Calculated properties

According to r2SCAN meta-GGA, Sr₂PtGa₄Sn₂ in I4/mmm, tetragonal has a cell volume per atom of 23.0 Å^3/atom.